First-principles data

Task: estimate the r2SCAN+rVV10 result for the (10-11) surface of Fe2CoNi2 (R-3m) (4.3 Å film).
Answer: E_vac − E_F 4.68 eV

Task: estimate the r2SCAN+D4 result for the Al₃Cu₂ (11-20) surface (P-3m1, no. 164) (film thickness 8.2 Å) (remark: doubtful).
Answer: average DOS within approximately ±0.2 eV of the Fermi level 0.226 states/eV per atom

Q: What does MACE-MPA-0 (machine-learned potential) give for the layered LiO₂Rh (11-20) surface (R-3m, no. 166) (film thickness 9.1 Å)?
A: The surface formation energy is 1.48 J/m2.

Q: What does r2SCAN+D3(BJ) give for a Co_S center (site 2 of 2) in S (P3₂, no. 145) (1 out of 27)?
A: The net spin magnetisation per cell is 3 Bohr magnetons and the highest spin magnetic moment among all atomic sites is 2.204 Bohr magnetons.

Task: estimate the r²SCAN result for a neutral V_Ti center (8-fold site) in AlCu₂InNi₂Ti₂ (P-4m2, no. 115) (32 atoms per supercell).
Answer: average outward displacement of the defect's nearest neighbors -0.404 angstrom and maximum host-atom displacement 0.894 angstrom

Task: estimate the PBEsol result for a neutral V_In center (site 6 of 6) in In₃N₂P (P3m1, no. 156) (supercell size: 36 atoms, reference: pure elements).
Answer: defect formation energy 4.55 eV

Q: What does r²SCAN give for a neutral Ag vacancy in MgAgCl3 (P21/m) (40-atom cell)?
A: The highest spin magnetic moment among all atomic sites is 0.090 Bohr magnetons.

Q: What does EAM (force field) give for Co3Al4 (R-3m) (remark: without LO-TO splitting)?
A: The top zone-centre optical mode is 368 cm-1.

Task: estimate the HSE06 result for Pb substituting for Al (9-fold site) in La3Cu2Al3 (P21/m) (1 in 12).
Answer: ΔE_sub -0.68 eV

Task: estimate the r²SCAN result for a Si_As center (site 3 of 4) in As₄Ga₆PSb (Pmm2, no. 25) (1 out of 8).
Answer: lattice constant a 3.991 angstrom, unit-cell edge length b 4.038 angstrom, c lattice constant 17.29 angstrom, average distance from the dopant site to its 4 nearest neighbors 2.399 angstrom and change in cell volume per atom -0.187 %

Q: What does revTPSS give for the Ge₅Sn (110) surface (Cmc2₁, no. 36) (H-passivated thin film, t = 12.3 Å)?
A: The conduction band minimum below the vacuum level is 3.60 eV.

Task: estimate the HISS result for the Br₄Cl₂RuTl₂ (110) surface (C2/m, no. 12) (film thickness 11.3 Å) (remark: doubtful: it includes the strain energy of another functional's geometry).
Answer: surface formation energy 0.04 J/m2

Q: What does r2SCAN+D3(BJ)-ATM give for a neutral Rh vacancy (site 2 of 3) in Rh3Cu (C2/m) (32-atom cell, Cu-rich)?
A: The defect formation energy is 1.63 eV.

Q: What does PBEsol give for the AuNaSe₂ (010) surface (P2₁/c, no. 14) (film thickness 12.5 Å)?
A: The ionization potential (IP) is 4.59 eV.

Q: What does LDA give for the (001) surface of SnO2 (Fd-3m) (4.5 Å film)?
A: The ionization potential (IP) is 6.80 eV.
Measurements on SnO2 (P42/mnm) find an ionisation energy of 7.9 eV.

Q: What does r2SCAN+D3(BJ) give for a free-standing 2D crystal of S₁₀TaZr₄ (C2/m, no. 12) (number of layers: 1)?
A: The average distance from each atom to its closest neighbor is 2.524 angstrom, the thickness between the outermost atoms is 2.960 angstrom, the lattice constant a is 3.606 angstrom and the unit-cell edge length b is 31.34 angstrom.

Task: estimate the SOGGA result for the (001) surface of Mg4ScSe5 (I4/mmm) (13.7 Å film).
Answer: E_vac − E_F 3.01 eV

Task: estimate the r2SCAN+D3(BJ) result for a neutral V_Se center (site 1 of 2) in Pt₂S₂SeTe (Cm, no. 8) (36 atoms per supercell).
Answer: average DOS within approximately ±0.4 eV of the Fermi level 0.232 states/eV per atom

Q: What does r2SCAN+D3(BJ) give for I₂La₂Sn (P-3m1, no. 164)?
A: The calculated largest gap near E_F is 0.391 eV and the calculated energy of the lowest unoccupied state relative to the highest occupied state is 0.391 eV.

Q: What does HISS+SOC give for the BiK₂Rb (11-20) surface (P-6m2, no. 187) (film thickness 6.2 Å)?
A: The conduction band minimum below the vacuum level is 1.83 eV.

Task: estimate the PBEsol result for a Sn_Sb center (site 4 of 4) in As₃In₇Sb₄ (R3m, no. 160) (dopant: Sn, 8.33%).
Answer: calculated energy of the lowest unoccupied state relative to the highest occupied state 0.000 eV

Task: estimate the HISS result for the Cl₆Cs₂CuMn (100) surface (I4/mmm, no. 139) (film thickness 3.6 Å).
Answer: highest spin magnetic moment among all atomic sites 3.898 Bohr magnetons

Q: What does PBEsol give for a Ca_Mg center in Ce₂MgSi₂ (P4/mbm, no. 127) (1 out of 6) (remark: doubtful: the average over energy may be far from the value at the Fermi level itself, and can even change the other way)?
A: The spin polarization near E_F is 44.89 %.

Task: estimate the PBEsol result for a neutral V_Ni center in layered perovskite F₄NiRb₂ (28 atoms per supercell).
Answer: average outward displacement of the defect's nearest neighbors 0.312 angstrom and maximum host-atom displacement 0.450 angstrom